Simulation summary

Within PBEsol, PbCd2STe2 in Imm2 (+1% biaxial strain in the (001) plane) is found to have an energy relative to the unstrained cell of 0.574 meV/atom and a mean in-plane stress, positive in tension of 0.276 GPa.
K3SbO4 in P-43n was studied in BLYP+D3, where its electron effective mass equals 0.49 m_e.
Within r²SCAN, Hf2Zr2Pt3Au in Amm2 is found to have a density of states within about 0.4 eV of the Fermi level of 0.795 states/eV per atom and an energy relative to the I4mm order of -10.54 meV/atom.
Within HSE06, CaCrF5 in Immm is found to have a magnetic moment of 0.0 μB/atom.